First-principles data

C4 Hf2 Mo1 Ta1 in I4/mmm; PET-OMat-S (machine-learned potential); lowest q = 0 optical phonon frequency ν_opt (minus sign if imaginary): 118.0 cm⁻¹
KNa4CuO2Se in P4/mmm, -3% uniaxial strain along [001]; r²SCAN; lowest q = 0 optical phonon frequency ν_opt (minus sign if imaginary): 70.54 cm⁻¹; average high-frequency dielectric constant: 3.337; n_avg (long-wavelength limit, mean over directions): 1.827; signed birefringence (n_ε − n_ω): 0.022
Ca1 N4 Sr1 in C2, uniaxial strain ε = -1% along [010]; MACE-MPA-0 (machine-learned potential); lowest q = 0 optical phonon frequency ν_opt (minus sign if imaginary): 69.15 cm⁻¹
Au2 Ca1 Sr1 Zn1 in Imm2; r²SCAN; lowest q = 0 optical phonon frequency ν_opt (minus sign if imaginary): 52.97 cm⁻¹
Al3 Co2 in P-3m1; r²SCAN; lowest q = 0 optical phonon frequency ν_opt (minus sign if imaginary): 206.7 cm⁻¹
As4 Pd1 Sr3 in Immm; r²SCAN; lowest q = 0 optical phonon frequency ν_opt (minus sign if imaginary): 50.43 cm⁻¹
LaGeNO2 in Imma; MACE-MPA-0+D3(BJ) (machine-learned potential); lowest q = 0 optical phonon frequency ν_opt (minus sign if imaginary): 82.56 cm⁻¹
Al1 As4 N1 Sb4 in I-4, uniaxial strain ε = +1% along [110]; GGA-PBEsol; lowest q = 0 optical phonon frequency ν_opt (minus sign if imaginary): 48.86 cm⁻¹